First-principles data

Calculations on a neutral Pd vacancy in SrMgPd2Ga (No. 119) (25 atoms/cell) with LDA yield a near-Fermi-level density of states (DOS, window half-width ≈ 0.4 eV) of 0.466 states/eV per atom.
Calculations on MoNi2Si2 (P4/mbm) with r2SCAN+rVV10 yield a near-Fermi-level density of states (DOS, window half-width ≈ 0.4 eV) of 0.206 states/eV per atom.
With r²SCAN, we obtain for Co replacing Cu (6-fold site) in CaCu4P2 (No. 166) (1/16 substitution) a near-Fermi-level density of states (DOS, window half-width ≈ 0.4 eV) of 0.272 states/eV per atom.
With HSE, we obtain for Y2Au (No. 62) a near-Fermi-level density of states (DOS, window half-width ≈ 0.4 eV) of 0.651 states/eV per atom.
Calculations on Ti2IrCo2NiAl2 (P-4m2) with GGA-PBEsol (remark: doubtful: the average over energy may be far from the value at the Fermi level itself, and can even change the other way) yield a near-Fermi-level density of states (DOS, window half-width ≈ 0.4 eV) of 0.635 states/eV per atom.
With BEEF-vdW, we obtain for N replacing B in WC-type ruthenium monoboride (x_N = 5.56%) a near-Fermi-level density of states (DOS, window half-width ≈ 0.4 eV) of 0.330 states/eV per atom.
With HSE, we obtain for neutral interstitial H in MgIn4Ga4 (No. 139) (27 atoms/cell) a near-Fermi-level density of states (DOS, window half-width ≈ 0.4 eV) of 0.351 states/eV per atom.
Calculations on arsenic monosulfide (No. 12) with LDA yield a near-Fermi-level density of states (DOS, window half-width ≈ 0.4 eV) of 0.139 states/eV per atom.
Calculations on Mn replacing Ni in MgNi2 (No. 227) (1/16 substitution) with HSE (remark: doubtful: the cell isn't fully relaxed) yield a near-Fermi-level density of states (DOS, window half-width ≈ 0.4 eV) of 0.280 states/eV per atom, a spin polarization near E_F of 2.12 %, a total spin moment m_s of the cell of 12.91 Bohr magnetons and a maximum site-projected spin moment of 3.904 Bohr magnetons.
Calculations on Ni replacing Pt in moncheite (platinum ditelluride) (1/9 substitution) with r²SCAN yield a near-Fermi-level density of states (DOS, window half-width ≈ 0.4 eV) of 0.367 states/eV per atom.
With AM05, we obtain for a neutral H interstitial in TiNb2Al2 (P4/mbm) (30-atom cell) a near-Fermi-level density of states (DOS, window half-width ≈ 0.4 eV) of 0.694 states/eV per atom.
With WC, we obtain for Ti substituting for V (13-fold site) in a sheet of V3S2 (16.7% Ti) a near-Fermi-level density of states (DOS, window half-width ≈ 0.4 eV) of 0.714 states/eV per atom.
Calculations on a neutral Y vacancy (site 2 of 4) in Y4ScSe7 (No. 8) (36 atoms/cell) with HSE12s yield a near-Fermi-level density of states (DOS, window half-width ≈ 0.4 eV) of 0.001 states/eV per atom.
With GGA-PBEsol, we obtain for a neutral Ga self-interstitial in ZrGaSe (No. 129) (24 atoms/cell) a near-Fermi-level density of states (DOS, window half-width ≈ 0.4 eV) of 0.277 states/eV per atom.
With HSE, we obtain for a neutral Sn vacancy (4-fold site) in La2Rh4CuSn3 (P-4m2) (30-atom cell) a near-Fermi-level density of states (DOS, window half-width ≈ 0.4 eV) of 0.390 states/eV per atom.
Calculations on a neutral Se vacancy (site 1 of 3) in TaW3S5Se3 (No. 1) (24 atoms/cell) with r2SCAN+D3(BJ)-ATM yield a near-Fermi-level density of states (DOS, window half-width ≈ 0.4 eV) of 0.283 states/eV per atom.
Calculations on a neutral Mo-on-S antisite defect (site 4 of 8) in ZrNb2MoS8 (No. 156) (36 atoms/cell) with LDA (remark: doubtful: a label or description may not fit the structure that was computed) yield a near-Fermi-level density of states (DOS, window half-width ≈ 0.4 eV) of 0.429 states/eV per atom, a spin polarization near E_F of -0.34 %, a total spin moment m_s of the cell of 1.874 Bohr magnetons and a maximum site-projected spin moment of 1.540 Bohr magnetons.
Calculations on neutral interstitial N in Nb3Rh7 (No. 2) (30 atoms/cell) with HISS yield a near-Fermi-level density of states (DOS, window half-width ≈ 0.4 eV) of 0.437 states/eV per atom.
With optB88-vdW, we obtain for a neutral Ga vacancy in AgCu2GaS4 (Pmn21) (32-atom cell) a near-Fermi-level density of states (DOS, window half-width ≈ 0.4 eV) of 0.662 states/eV per atom.
Calculations on Re substituting for Mo in NbMoCr4 (F-43m) (1 in 4) with TPSS yield a near-Fermi-level density of states (DOS, window half-width ≈ 0.4 eV) of 1.287 states/eV per atom.
With LDA, we obtain for a neutral Mg vacancy (next to 10 Mg and 2 Ni) in Mg5Ni (No. 189) (36 atoms/cell) a near-Fermi-level density of states (DOS, window half-width ≈ 0.4 eV) of 0.461 states/eV per atom.
Calculations on Pb replacing Mo in Mo2Cr3Fe (No. 166) (1/8 substitution) with GGA-PBEsol yield a near-Fermi-level density of states (DOS, window half-width ≈ 0.4 eV) of 1.231 states/eV per atom, a spin polarization near E_F of -0.42 %, a total spin moment m_s of the cell of 3.256 Bohr magnetons and a maximum site-projected spin moment of 0.706 Bohr magnetons.
Calculations on Li replacing Ag in LaAg4Zn (No. 216) (1/16 substitution) with r2SCAN+rVV10 yield a near-Fermi-level density of states (DOS, window half-width ≈ 0.4 eV) of 0.433 states/eV per atom.
Calculations on Nb substituting for Os in ZnOsF6 (R-3) (1 in 4) with r2SCAN+D3(BJ)-ATM (remark: doubtful: the run may have ended in a false, metastable or unconverged electronic or spin state) yield a near-Fermi-level density of states (DOS, window half-width ≈ 0.4 eV) of 0.363 states/eV per atom, a spin polarization near E_F of -74.69 % and a maximum site-projected spin moment of 1.058 Bohr magnetons.
Calculations on Cr substituting for Nb in A15 Nb3Pt (Pm-3n) (1 in 24) with LDA yield a near-Fermi-level density of states (DOS, window half-width ≈ 0.4 eV) of 1.102 states/eV per atom, a spin polarization near E_F of 1.45 %, a total spin moment m_s of the cell of 2.457 Bohr magnetons and a maximum site-projected spin moment of 1.835 Bohr magnetons.
Calculations on Te substituting for Ni (site 1 of 2) in CaNi4O8 (R-3m) (1 in 8) with r²SCAN yield a near-Fermi-level density of states (DOS, window half-width ≈ 0.4 eV) of 0.270 states/eV per atom, a spin polarization near E_F of 30.88 %, a total spin moment m_s of the cell of 5.816 Bohr magnetons and a maximum site-projected spin moment of 1.702 Bohr magnetons.
Calculations on Sb replacing Sn (site 1 of 4) in ordered Sn0.5Ge0.5 (No. 160) (1/16 substitution) with LDA yield a near-Fermi-level density of states (DOS, window half-width ≈ 0.4 eV) of 0.160 states/eV per atom.
Calculations on a neutral Cu-on-Ga antisite defect (site 3 of 3) in ZrCu6Ga6 (No. 12) (26 atoms/cell) with r²SCAN yield a near-Fermi-level density of states (DOS, window half-width ≈ 0.4 eV) of 0.277 states/eV per atom.
Calculations on Mg substituting for Ti in L12 TiAl3 (Pm-3m) (1 in 8) with r2SCAN+SOC yield a near-Fermi-level density of states (DOS, window half-width ≈ 0.4 eV) of 0.496 states/eV per atom.
With LDA, we obtain for a neutral Zr vacancy (next to 3 C) in Zr3AlCN (No. 164) (36 atoms/cell) a near-Fermi-level density of states (DOS, window half-width ≈ 0.4 eV) of 0.445 states/eV per atom.
With r2SCAN+SOC, we obtain for ZrTi2TaGe2 (No. 99) a near-Fermi-level density of states (DOS, window half-width ≈ 0.4 eV) of 0.664 states/eV per atom.
Calculations on Au replacing Pd in MgHfPd2 (No. 194) (1/16 substitution) with r2SCAN+SOC yield a near-Fermi-level density of states (DOS, window half-width ≈ 0.4 eV) of 0.564 states/eV per atom.